{"formula": "OH-terminated α-cristobalite SiO2(101), 4.9 single SiOH/nm²", "case": "reaction O-H* + SiMe3Cl + H2O → O-SiMe3* + HCl + H2O (first ligand exchange), 1.63 nm² surface cell", "xc": "transition-state theory on ωB97M-V//r2SCAN+rVV10 with a CCSD(T) cluster correction", "remark": "r2SCAN+rVV10 missed its lab check on barriers", "log10 of the rate constant in s⁻¹ from the adsorbed state at 100 °C": -6.3, "log10 of the rate constant in s⁻¹ from the adsorbed state at 200 °C": -2.7, "log10 of the rate constant in s⁻¹ from the adsorbed state at 300 °C": -0.3, "log10 of the rate constant in s⁻¹ from the adsorbed state at 400 °C": 1.3}
{"formula": "otherwise H-terminated Si(001)-(2×1) with rebonded SB steps", "case": "reaction SiH2Cl* + H* → SiH2* + HCl(g) (elimination from an adsorbed fragment; the group's Cl leaves with the other site's H, and its Si atom bonds to that site) at two neighbouring rebonded atoms at a step's foot (Si-SiH2Cl and Si-H), 4.73 nm² surface cell", "xc": "transition-state theory on RPBE//r2SCAN+rVV10", "remark": "not checked against measurements", "log10 k (k in s⁻¹) at 400 °C": -8.6, "log10 k (k in s⁻¹) at 600 °C": -3.6, "log10 k (k in s⁻¹) at 800 °C": -0.5, "log10 k (k in s⁻¹) at 1000 °C": 1.7}